[r2SCAN+rVV10] amorphous Ta50Ti40Bi10 oxide (remark: a learned potential made the glass; this method failed its lab check; its conductivities tend to be low): Allen-Feldman thermal conductivity (100 K) = 0.364 W/(m K), Allen-Feldman thermal conductivity (150 K) = 0.510 W/(m K), Allen-Feldman thermal conductivity (200 K) = 0.620 W/(m K), Allen-Feldman thermal conductivity (250 K) = 0.701 W/(m K), Allen-Feldman thermal conductivity (400 K) = 0.838 W/(m K), Allen-Feldman thermal conductivity (500 K) = 0.884 W/(m K)
[r2SCAN+rVV10] amorphous Sn38Zn36In26 oxide (remark: a learned potential made the glass; this method failed its lab check; its conductivities tend to be low): Allen-Feldman thermal conductivity (100 K) = 0.447 W/(m K), Allen-Feldman thermal conductivity (150 K) = 0.592 W/(m K), Allen-Feldman thermal conductivity (200 K) = 0.692 W/(m K), Allen-Feldman thermal conductivity (250 K) = 0.762 W/(m K), Allen-Feldman thermal conductivity (400 K) = 0.868 W/(m K), Allen-Feldman thermal conductivity (500 K) = 0.899 W/(m K)
[r2SCAN+rVV10] non-crystalline SiCN (atomic ratio Si:C:N = 52:23:25, mass density 2.590 g cm⁻³) (remark: a learned potential made the glass; this method failed its lab check; its conductivities tend to be low): Allen-Feldman thermal conductivity (100 K) = 0.473 W/(m K), Allen-Feldman thermal conductivity (150 K) = 0.733 W/(m K), Allen-Feldman thermal conductivity (200 K) = 0.918 W/(m K), Allen-Feldman thermal conductivity (250 K) = 1.05 W/(m K), Allen-Feldman thermal conductivity (400 K) = 1.25 W/(m K), Allen-Feldman thermal conductivity (500 K) = 1.32 W/(m K)
[r2SCAN+rVV10] amorphous Si88C7H5 at 2.243 g/cm³ (remark: a learned potential made the glass; this method failed its lab check; its conductivities tend to be low): Allen-Feldman thermal conductivity (100 K) = 0.433 W/(m K), Allen-Feldman thermal conductivity (150 K) = 0.571 W/(m K), Allen-Feldman thermal conductivity (200 K) = 0.649 W/(m K), Allen-Feldman thermal conductivity (250 K) = 0.696 W/(m K), Allen-Feldman thermal conductivity (400 K) = 0.756 W/(m K), Allen-Feldman thermal conductivity (500 K) = 0.772 W/(m K)
[r2SCAN+rVV10] amorphous Sb39Se40Te21 (remark: a learned potential made the glass; this method failed its lab check; its conductivities tend to be low): Allen-Feldman thermal conductivity (600 K) = 0.176 W/(m K)
[r2SCAN+rVV10] non-crystalline As–Se (8 at.% As and 92 at.% Se) (remark: a learned potential made the glass; this method failed its lab check; its conductivities tend to be low): Allen-Feldman thermal conductivity (100 K) = 0.120 W/(m K), Allen-Feldman thermal conductivity (150 K) = 0.125 W/(m K), Allen-Feldman thermal conductivity (200 K) = 0.127 W/(m K), Allen-Feldman thermal conductivity (250 K) = 0.128 W/(m K), Allen-Feldman thermal conductivity (400 K) = 0.130 W/(m K), Allen-Feldman thermal conductivity (500 K) = 0.130 W/(m K)
[r2SCAN+rVV10] amorphous Si30Sn27Ga23In20 oxide (remark: a learned potential made the glass; this method failed its lab check; its conductivities tend to be low): Allen-Feldman thermal conductivity (600 K) = 0.771 W/(m K)
[r2SCAN+rVV10] amorphous In75Zn13Ge12 oxide (remark: a learned potential made the glass; this method failed its lab check; its conductivities tend to be low): Allen-Feldman thermal conductivity (100 K) = 0.432 W/(m K), Allen-Feldman thermal conductivity (150 K) = 0.561 W/(m K), Allen-Feldman thermal conductivity (200 K) = 0.648 W/(m K), Allen-Feldman thermal conductivity (250 K) = 0.706 W/(m K), Allen-Feldman thermal conductivity (400 K) = 0.793 W/(m K), Allen-Feldman thermal conductivity (500 K) = 0.818 W/(m K)
[r2SCAN+rVV10] non-crystalline AlTaTiOx (Al:Ta:Ti = 39:31:30) (remark: a learned potential made the glass; this method failed its lab check; its conductivities tend to be low): Allen-Feldman thermal conductivity (100 K) = 0.402 W/(m K), Allen-Feldman thermal conductivity (150 K) = 0.599 W/(m K), Allen-Feldman thermal conductivity (200 K) = 0.749 W/(m K), Allen-Feldman thermal conductivity (250 K) = 0.860 W/(m K), Allen-Feldman thermal conductivity (400 K) = 1.05 W/(m K), Allen-Feldman thermal conductivity (500 K) = 1.11 W/(m K)
[r2SCAN+rVV10] non-crystalline TaLaOx (Ta:La = 70:30) (remark: a learned potential made the glass; this method failed its lab check; its conductivities tend to be low): Allen-Feldman thermal conductivity (100 K) = 0.371 W/(m K), Allen-Feldman thermal conductivity (150 K) = 0.492 W/(m K), Allen-Feldman thermal conductivity (200 K) = 0.580 W/(m K), Allen-Feldman thermal conductivity (250 K) = 0.644 W/(m K), Allen-Feldman thermal conductivity (400 K) = 0.750 W/(m K), Allen-Feldman thermal conductivity (500 K) = 0.784 W/(m K)
[r2SCAN+rVV10] non-crystalline titanium niobium lead oxide (Nb/(Ti+Nb+Pb) = 0.12, Pb/(Ti+Nb+Pb) = 0.08) (remark: a learned potential made the glass; this method failed its lab check; its conductivities tend to be low): Allen-Feldman thermal conductivity (600 K) = 1.22 W/(m K)
[r2SCAN+rVV10] non-crystalline C:H (8 at.% H, mass density 3.156 g cm⁻³) (remark: a learned potential made the glass; the glass is under strong stress; this method failed its lab check; its conductivities tend to be low): Allen-Feldman thermal conductivity (600 K) = 3.72 W/(m K)
[r2SCAN+rVV10] amorphous As33Sb26Se41 (remark: a learned potential made the glass; this method failed its lab check; its conductivities tend to be low): Allen-Feldman thermal conductivity (100 K) = 0.141 W/(m K), Allen-Feldman thermal conductivity (150 K) = 0.149 W/(m K), Allen-Feldman thermal conductivity (200 K) = 0.152 W/(m K), Allen-Feldman thermal conductivity (250 K) = 0.154 W/(m K), Allen-Feldman thermal conductivity (400 K) = 0.156 W/(m K), Allen-Feldman thermal conductivity (500 K) = 0.156 W/(m K)
[r2SCAN+rVV10] non-crystalline SiBPZnOx (Si:B:P:Zn = 52:24:17:7) (remark: a learned potential made the glass; this method failed its lab check; its conductivities tend to be low): Allen-Feldman thermal conductivity (100 K) = 0.380 W/(m K), Allen-Feldman thermal conductivity (150 K) = 0.511 W/(m K), Allen-Feldman thermal conductivity (200 K) = 0.604 W/(m K), Allen-Feldman thermal conductivity (250 K) = 0.674 W/(m K), Allen-Feldman thermal conductivity (400 K) = 0.803 W/(m K), Allen-Feldman thermal conductivity (500 K) = 0.853 W/(m K)
[r2SCAN+rVV10] non-crystalline ZrNbOx (Zr:Nb = 61:39) (remark: a learned potential made the glass; this method failed its lab check; its conductivities tend to be low): Allen-Feldman thermal conductivity (600 K) = 1.14 W/(m K)
[r2SCAN+rVV10] non-crystalline Ge–P–Te (39 at.% Ge, 5 at.% P and 56 at.% Te) (remark: a learned potential made the glass; this method failed its lab check; its conductivities tend to be low): Allen-Feldman thermal conductivity (600 K) = 0.153 W/(m K)
[r2SCAN+rVV10] non-crystalline SiKPOx (Si:K:P = 55:30:15) (remark: a learned potential made the glass; this method failed its lab check; its conductivities tend to be low): Allen-Feldman thermal conductivity (600 K) = 0.690 W/(m K)
[r2SCAN+rVV10] non-crystalline TiSiNbOx (Ti:Si:Nb = 37:33:30) (remark: a learned potential made the glass; this method failed its lab check; its conductivities tend to be low): Allen-Feldman thermal conductivity (600 K) = 1.02 W/(m K)
[r2SCAN+rVV10] non-crystalline TaPbNbOx (Ta:Pb:Nb = 58:36:6) (remark: a learned potential made the glass; this method failed its lab check; its conductivities tend to be low): Allen-Feldman thermal conductivity (600 K) = 0.604 W/(m K)
[r2SCAN+rVV10] amorphous Hf62La30Ta8 oxide (remark: a learned potential made the glass; this method failed its lab check; its conductivities tend to be low): Allen-Feldman thermal conductivity (100 K) = 0.399 W/(m K), Allen-Feldman thermal conductivity (150 K) = 0.538 W/(m K), Allen-Feldman thermal conductivity (200 K) = 0.640 W/(m K), Allen-Feldman thermal conductivity (250 K) = 0.713 W/(m K), Allen-Feldman thermal conductivity (400 K) = 0.828 W/(m K), Allen-Feldman thermal conductivity (500 K) = 0.863 W/(m K)
[r2SCAN+rVV10] non-crystalline Hf-Ba-O-N (cation ratio Hf:Ba = 61:39, N/(N+O) = 0.44) (remark: a learned potential made the glass; this method failed its lab check; its conductivities tend to be low): Allen-Feldman thermal conductivity (100 K) = 0.335 W/(m K), Allen-Feldman thermal conductivity (150 K) = 0.419 W/(m K), Allen-Feldman thermal conductivity (200 K) = 0.481 W/(m K), Allen-Feldman thermal conductivity (250 K) = 0.525 W/(m K), Allen-Feldman thermal conductivity (400 K) = 0.595 W/(m K), Allen-Feldman thermal conductivity (500 K) = 0.617 W/(m K)
[r2SCAN+rVV10] non-crystalline lanthanum yttrium aluminum oxide (La0.73Y0.18Al0.09O1.5) (remark: a learned potential made the glass; this method failed its lab check; its conductivities tend to be low): Allen-Feldman thermal conductivity (600 K) = 0.814 W/(m K)
[r2SCAN+rVV10] non-crystalline zirconium zinc niobium tellurium oxide (Zn/(Zr+Zn+Nb+Te) = 0.13, Nb/(Zr+Zn+Nb+Te) = 0.05, Te/(Zr+Zn+Nb+Te) = 0.05) (remark: a learned potential made the glass; this method failed its lab check; its conductivities tend to be low): Allen-Feldman thermal conductivity (600 K) = 1.12 W/(m K)
[r2SCAN+rVV10] amorphous Pb48Te52 oxide (remark: a learned potential made the glass; this method failed its lab check; its conductivities tend to be low): Allen-Feldman thermal conductivity (600 K) = 0.390 W/(m K)
[r2SCAN+rVV10] non-crystalline LaAlO (atomic ratio La:Al:O = 20:20:60) (remark: a learned potential made the glass; this method failed its lab check; its conductivities tend to be low): Allen-Feldman thermal conductivity (100 K) = 0.392 W/(m K), Allen-Feldman thermal conductivity (150 K) = 0.541 W/(m K), Allen-Feldman thermal conductivity (200 K) = 0.647 W/(m K), Allen-Feldman thermal conductivity (250 K) = 0.721 W/(m K), Allen-Feldman thermal conductivity (400 K) = 0.837 W/(m K), Allen-Feldman thermal conductivity (500 K) = 0.873 W/(m K)
[r2SCAN+rVV10] non-crystalline TaBiNbOx (Ta:Bi:Nb = 50:26:24) (remark: a learned potential made the glass; this method failed its lab check; its conductivities tend to be low): Allen-Feldman thermal conductivity (600 K) = 0.717 W/(m K)
[r2SCAN+rVV10] non-crystalline Ga–Ge–Te (8 at.% Ga, 25 at.% Ge and 67 at.% Te) (remark: a learned potential made the glass; this method failed its lab check; its conductivities tend to be low): Allen-Feldman thermal conductivity (100 K) = 0.127 W/(m K), Allen-Feldman thermal conductivity (150 K) = 0.131 W/(m K), Allen-Feldman thermal conductivity (200 K) = 0.133 W/(m K), Allen-Feldman thermal conductivity (250 K) = 0.134 W/(m K), Allen-Feldman thermal conductivity (400 K) = 0.135 W/(m K), Allen-Feldman thermal conductivity (500 K) = 0.135 W/(m K)
[r2SCAN+rVV10] non-crystalline Hf-Si-Al-O-N (cation ratio Hf:Si:Al = 40:34:26, N/(N+O) = 0.5) (remark: a learned potential made the glass; this method failed its lab check; its conductivities tend to be low): Allen-Feldman thermal conductivity (100 K) = 0.321 W/(m K), Allen-Feldman thermal conductivity (150 K) = 0.474 W/(m K), Allen-Feldman thermal conductivity (200 K) = 0.597 W/(m K), Allen-Feldman thermal conductivity (250 K) = 0.691 W/(m K), Allen-Feldman thermal conductivity (400 K) = 0.859 W/(m K), Allen-Feldman thermal conductivity (500 K) = 0.917 W/(m K)
[r2SCAN+rVV10] amorphous Ga70Si30 oxide (remark: a learned potential made the glass; this method failed its lab check; its conductivities tend to be low): Allen-Feldman thermal conductivity (100 K) = 0.401 W/(m K), Allen-Feldman thermal conductivity (150 K) = 0.528 W/(m K), Allen-Feldman thermal conductivity (200 K) = 0.610 W/(m K), Allen-Feldman thermal conductivity (250 K) = 0.668 W/(m K), Allen-Feldman thermal conductivity (400 K) = 0.762 W/(m K), Allen-Feldman thermal conductivity (500 K) = 0.793 W/(m K)
[r2SCAN+rVV10] non-crystalline TaTiSiLaOx (Ta:Ti:Si:La = 44:30:21:5) (remark: a learned potential made the glass; this method failed its lab check; its conductivities tend to be low): Allen-Feldman thermal conductivity (100 K) = 0.362 W/(m K), Allen-Feldman thermal conductivity (150 K) = 0.498 W/(m K), Allen-Feldman thermal conductivity (200 K) = 0.598 W/(m K), Allen-Feldman thermal conductivity (250 K) = 0.673 W/(m K), Allen-Feldman thermal conductivity (400 K) = 0.805 W/(m K), Allen-Feldman thermal conductivity (500 K) = 0.851 W/(m K)
[r2SCAN+rVV10] amorphous Hf67Zr33 oxynitride with 14% N (remark: a learned potential made the glass; this method failed its lab check; its conductivities tend to be low): Allen-Feldman thermal conductivity (600 K) = 1.02 W/(m K)
[r2SCAN+rVV10] non-crystalline Ge–Te–Se (26 at.% Ge, 67 at.% Te and 7 at.% Se) (remark: a learned potential made the glass; this method failed its lab check; its conductivities tend to be low): Allen-Feldman thermal conductivity (600 K) = 0.128 W/(m K)